{"compound": "gas-phase ligand exchange TiCpCl3 + AlH3 → TiHCl3 + AlH2Cp", "method": "r2SCAN-D4//ωB97X-D3(BJ)", "remark": "not checked against measurements; one step's saddle wasn't found in DFT", "transition-state enthalpy at 298 K (relative to the separated reactants, singlet path, step 1 of 2) [kJ/mol]": 25.3}
{"compound": "gas-phase ligand exchange TiCpCl3 + Al(CH3)3 → Ti(CH3)Cl3 + Al(CH3)2Cp", "method": "r2SCAN-D4//ωB97X-D3(BJ)", "remark": "not checked against measurements; a lower saddle may exist", "transition-state enthalpy at 298 K (relative to the separated reactants, singlet path, step 2 of 2) [kJ/mol]": 102.3}
{"compound": "the gas-phase oxygen transfer Cu(acac) + N2O → CuO(acac) + N2", "system": "acac: acetylacetonate", "method": "r2SCAN-D4//ωB97X-D3(BJ)", "remark": "the same calculation in ωB97M-V missed its lab check on activation energies; a far lower saddle may exist", "transition-state enthalpy at 298 K (relative to the separated reactants, triplet path, step 2 of 2) [kJ/mol]": 39.4}
{"compound": "W(CH3)6 + Si2H6 → W(SiH3)(CH3)5 + SiH3CH3 (silylation, gas phase)", "method": "PBE0-D3(BJ)//ωB97X-D3(BJ)", "remark": "not checked against measurements; part of the path wasn't followed, so the barrier may be higher", "transition-state enthalpy at 298 K (relative to the separated reactants, singlet path) [kJ/mol]": 117.1}
{"compound": "reaction of PtF6 with CH3CH2OH to form Pt(CH3CH2O)F5 and HF in the gas phase", "method": "PW6B95-D3(BJ)//ωB97X-D3(BJ)", "remark": "the same calculation in ωB97M-V missed its lab check on activation energies; strong spin-orbit coupling is left out", "transition-state enthalpy at 298 K (relative to the separated reactants, triplet path, step 1 of 2) [kJ/mol]": -57.8}
{"compound": "gas-phase ligand exchange between W(CH3)F5 and Al(CH3)3 to form W(CH3)2F4 and Al(CH3)2F", "method": "r2SCAN-D4//ωB97X-D3(BJ) (ωB97X-V for some structures)", "remark": "not checked against measurements", "transition-state enthalpy at 298 K (relative to the separated reactants, singlet path, step 2 of 2) [kJ/mol]": -84.3}
{"compound": "gas-phase ligand exchange between TiBr4 and TiCl4 to form TiBr3Cl and TiBrCl3", "method": "PW6B95-D3(BJ)//ωB97X-D3(BJ)", "remark": "not checked against measurements", "transition-state enthalpy at 298 K (relative to the separated reactants, singlet path, step 2 of 2) [kJ/mol]": 2.8}
{"compound": "gas-phase silylation Ni(Me-amd)2 + Si2H6 → Ni(Me-amd)(SiH3) + SiH3N(C(CH3)(NCH3))(CH3)", "system": "Me-amd: N,N'-dimethylacetamidinate", "method": "PW6B95-D3(BJ)//ωB97X-D3(BJ)", "remark": "not checked against measurements; spin-contaminated; a far lower saddle may exist", "transition-state enthalpy at 298 K (relative to the separated reactants, singlet path, step 1 of 2) [kJ/mol]": 56.5}
{"compound": "gas-phase redistribution reaction SiH2(OCH3)2 + SiH4 → 2 SiH3OCH3", "method": "ωB97M-V//ωB97X-D3(BJ)", "remark": "not checked against measurements; part of the path wasn't followed, so the barrier may be higher", "transition-state enthalpy at 298 K (relative to the separated reactants, singlet path) [kJ/mol]": 102.4}
{"compound": "gas-phase metathesis reaction Co(C5H7O2)2 + BCl3 ⟶ Co(C5H7O2)Cl + BCl2OC(CH3)(CHC(CH3)(O))", "system": "acac: acetylacetonate", "method": "PW6B95-D3(BJ)//ωB97X-D3(BJ)", "remark": "not checked against measurements", "transition-state enthalpy at 298 K (relative to the separated reactants, quartet path, step 2 of 2) [kJ/mol]": -30.1}
{"compound": "gas-phase oxidative addition Rh(MeCp) + CH4 → RhH(MeCp)(CH3)", "method": "CCSD(T)//ωB97X-D3(BJ)", "remark": "the same calculation in ωB97M-V missed its lab check on activation energies; its basis overbinds saddles with such heavy atoms, so the barrier is probably too low", "transition-state enthalpy at 298 K (relative to the separated reactants, singlet path, step 2 of 2) [kJ/mol]": -21.2}
{"compound": "gas-phase ligand exchange Rh(Me-amd)(CO)2 + AlCl3 → RhCl(CO)2 + Al(Me-amd)Cl2", "system": "Me-amd: N,N'-dimethylacetamidinate", "method": "PW6B95-D3(BJ)//ωB97X-D3(BJ)", "remark": "not checked against measurements", "transition-state enthalpy at 298 K (relative to the separated reactants, singlet path, step 1 of 2) [kJ/mol]": -147.2}